We ran r2SCAN+rVV10 on the m-HfO2(111) surface (P21/c phase) (bare, lowest termination found) (remark: not checked against measurements) and found that its surface energy is 1.73 J/m².
When the (011) surface of antipolar orthorhombic (Pbca) ZrO2 (long axis a, bare, lowest termination found) is calculated with r2SCAN+rVV10 (remark: not checked against measurements), the surface energy is 1.95 J/m².
When the m-Hf0.5Zr0.5O2(110) surface (P21/c phase) (with water at a chemical potential of -1.5 eV from a free molecule's energy at 0 K, lowest termination found) is calculated with r2SCAN+rVV10 (remark: this method missed its lab check), the surface energy is 1.56 J/m².